Q: What does r2SCAN give for a Zn atom (bonded to 4 O; 2.73 Å from the defect) at an O vacancy (charge 0; the missing O was bonded to 3 In and 1 Zn; nearest metals In at 1.4 Å, In at 2.0 Å, In at 2.7 Å, Zn at 2.7 Å and Ga at 3.1 Å) in a-InGaZnO4 obtained at a quenching rate of 3 K ps⁻¹ (remark: not checked against measurements; a learned potential made the glass; it may ionize in a larger cell; with the core hole its sign may differ)?
A: The Zn 1s binding energy shift without final-state effects, relative to the Zn average in the defect-free film is 0.40 eV and the initial-state Zn 1s core-level binding energy shift relative to the same atom in the defect-free structure is 0.38 eV.